ωB97X-D3(BJ) gives the gas-phase oxidative addition Pt(CH3)2(cod) + GeH4 → PtH(GeH3)(CH3)2(cod) (cod: 1,5-cyclooctadiene) (remark: the path may end in a higher isomer of the product) a Ge···H separation in the product after cleavage of this bond of 4.05 Å, a MBO of the broken Ge–H bond in the product of 0.10, a d(Pt–Ge) of the new bond in the product of 2.47 Å, a MBO of the newly formed Pt–Ge bond in the product of 0.78, a d(Pt–H) of the new bond in the product of 1.62 Å and a MBO of the newly formed Pt–H bond in the product of 0.72.